| Compound | Symmetry | Case | Functional | Remark | Result |
|---|---|---|---|---|---|
| amorphous InGaO_x (In/Ga = 1/1) | - | O atom (neighbours Ga at 1.83 Å (which has 4 O), Ga at 1.90 Å (4 O), In at 2.13 Å (6 O)), defect-free, quenched sample 6 | LAK ΔSCF on r2SCAN geometries | not checked against measurements; a learned potential made the glass | O 1s binding energy relative to the average for oxygen in the defect-free film 0.15 eV |
| Si–O bond breaking mediated by two HF in the SiO2 model compound Si(OSiH3)3-OSiH3 in water | - | 3 further explicit waters, etchant at 1 mol/L, its parts already together, associative path | ωB97M-V/C-PCM//B3LYP-D4 | this method missed its lab check | product-complex free energy at 25 °C, referenced to the free reactants 41.6 kJ mol⁻¹ |
| SiHCl3* → SiHCl2* + Cl* on the Si-terminated CoSi2(111) surface with 1.8 PF3/nm² preadsorbed | - | 1.12 nm² cell | harmonic transition-state theory on rev-vdW-DF2 | this method missed its lab check on clean surfaces' barriers | lg(k_fwd/s⁻¹) at 200 °C -0.1; lg(k_fwd/s⁻¹) at 300 °C 2.1; lg(k_fwd/s⁻¹) at 400 °C 3.6; log10 of the backward rate constant in site⁻¹ s⁻¹ at 300 °C and unit coverages -2.8; log10 of the reactive uptake coefficient at 300 °C, excluding site blocking by the layer -10.0 |
| the reaction NiCp(NO)* → Ni(NO)* + (Cp)* on Ni-terminated δ-Ni2Si(100) (axes b < a < c) precovered with 7.6 H per nm² | - | 1.05 nm² cell | harmonic transition-state theory on optB88-vdW//rev-vdW-DF2 | the same calculation in rev-vdW-DF2 missed its lab check on clean surfaces' barriers; the barrier may be too high, as the path starts above the reactants' lowest state; the layer rearranges into a higher form than its reference, and a lower one may exist; may be too fast, as any rise to the separated fragments isn't counted | log10 of the reactive uptake coefficient at 300 °C, excluding site blocking by the layer 0.0 |
| ZnSe | F-43m | Cu_Zn substitutional defect at a 30° Shockley partial with Se core, Burgers vector 1/6⟨112⟩, line along ⟨110⟩, glide plane (111), lowest core structure found, one defect per 16.0 Å of line | HSE06 on r2SCAN geometries | not checked against measurements | most stable charge state at the dislocation core with the Fermi level at mid-gap 1 e; most stable charge state in the bulk with the Fermi level at mid-gap -1 e; bulk defect level (0/-1) above E_v 0.64 eV |
| PtAl2 | Fm-3m | P migration by the interstitial mechanism, at rest P takes a site of Pt and pushes that atom out, at the highest saddle for diffusion in three dimensions, P next to 4 Al and 3 Pt, host Al displaced off the lattice sites | r²SCAN | - | P Bader charge -1.04 e; P Bader volume 19.5 Å^3 |
| fluorinated (-111) surface of monoclinic ZrO2 with 18.0 F atoms per nm² | - | reaction Zr* + 4 F* + 3 SiH4(g) → Zr vacancy + ZrH3F(g) + 3 SiH3F(g) at a top Zr atom (originally bonded to 6 F; already out on the surface, 6.4 Å from its lattice site), in a rebuilt form of the surface, 1.33 nm² cell | HSE06-D3(BJ)//r2SCAN+rVV10 | r2SCAN+rVV10 missed its lab check on which materials etch; the surface has many rebuilt forms, and lower ones may exist; the surface is metastable, as it has a lower form | overall reaction energy, normalised to the number of atoms removed 6.01 eV |
| initially clean Ge(100)-p(2×2) (asymmetric dimers) with 3.1 Br/nm² added | - | recoil ejection of Br from the surface, kick along the outward normal to the Br atom, which has 1 Br-Ge bond to the surface and is outermost, 1.28 nm² cell at 0 K | RPBE on r2SCAN geometries | the same calculation in r2SCAN missed its lab check on differences between elements' cohesive energies | unrelaxed binding energy of Br (cost of removal as a neutral atom, all atoms fixed) 2.88 eV |